First-principles data

| crystal | symmetry | system | functional | remark | result |
|---|---|---|---|---|---|
| 4H-SiC | P63mc | C on Si's site next to N on C's site, 4H polytype, charge -1, Cs symmetry, atom: the defect's N, with 3 Si as neighbours | RPBE at r2SCAN's lattice | - | Einstein wavenumber ν̃_E in the stiffest direction with the remaining atoms held fixed 751 cm^-1 |
| beta-Si$_{3}$N$_{4}$ | - | Mg-for-Si substitution neighboring a Ti-for-Si substitution, charge -1, C1 symmetry, atom: the defect's Mg, with 4 N as neighbours | DFT-r2SCAN | - | Einstein wavenumber ν̃_E in the stiffest direction with the remaining atoms held fixed 501 cm^-1; middle principal Einstein frequency of the atom with the rest of the lattice held fixed 455 cm^-1; ν̃_E (softest axis, all other atoms fixed) 378 cm^-1 |
| wurtzite AlN | - | O-for-N substitution neighboring a Sc-for-Al substitution, charge -1, Cs symmetry, atom: the defect's O, with 3 Al and 1 Sc as neighbours | RPBE at r2SCAN's lattice | - | Einstein wavenumber ν̃_E in the stiffest direction with the remaining atoms held fixed 706 cm^-1 |
| zincblende InP | F$\bar{4}$3m, #216 | N-for-P substitution neighboring a missing P atom, charge +1, C1 symmetry, atom: the defect's N, with 4 In as neighbours | DFT-r2SCAN | the structure may be metastable in r2SCAN | Einstein wavenumber ν̃_E in the stiffest direction with the remaining atoms held fixed 475 cm^-1; middle principal Einstein frequency of the atom with the rest of the lattice held fixed 414 cm^-1; ν̃_E (softest axis, all other atoms fixed) 386 cm^-1 |
| β-Ga$_{2}$O$_{3}$ | C2/m, #12 | In-for-Ga substitution neighboring a Si-for-Ga substitution, charge +1, at a 6-fold site of Ga and a 4-fold site of Ga, C1 symmetry, atom: the defect's Si, with 4 O as neighbours | DFT-r2SCAN | - | Einstein wavenumber ν̃_E in the stiffest direction with the remaining atoms held fixed 659 cm^-1; middle principal Einstein frequency of the atom with the rest of the lattice held fixed 648 cm^-1; ν̃_E (softest axis, all other atoms fixed) 600 cm^-1 |
| diamond-cubic Ge | - | substitutional S dopant neighboring O in an interstitial position, at the measured lattice, charge +1, Cs symmetry, atom: the defect's S, with 4 Ge and 1 O as neighbours | DFT-r2SCAN | the cell may be too small | Einstein wavenumber ν̃_E in the stiffest direction with the remaining atoms held fixed 294 cm^-1; middle principal Einstein frequency of the atom with the rest of the lattice held fixed 190 cm^-1; ν̃_E (softest axis, all other atoms fixed) 165 cm^-1 |
| A-type La$_{2}$O$_{3}$ | - | Al-for-La substitution neighboring a N-for-O substitution, charge -1, at a 4-fold site of O, C1 but nearly Cs symmetry, atom: the defect's N, with 1 Al, 3 La and 1 O as neighbours | DFT-r2SCAN | - | Einstein wavenumber ν̃_E in the stiffest direction with the remaining atoms held fixed 626 cm^-1; middle principal Einstein frequency of the atom with the rest of the lattice held fixed 416 cm^-1; ν̃_E (softest axis, all other atoms fixed) 366 cm^-1 |
| C | Fd-3m | O on C's site next to O on C's site, charge -2, C2h symmetry, atom: one of the defect's two O, with 2 C as neighbours | DFT-r2SCAN | - | Einstein wavenumber ν̃_E in the stiffest direction with the remaining atoms held fixed 970 cm^-1; middle principal Einstein frequency of the atom with the rest of the lattice held fixed 785 cm^-1; ν̃_E (softest axis, all other atoms fixed) 448 cm^-1 |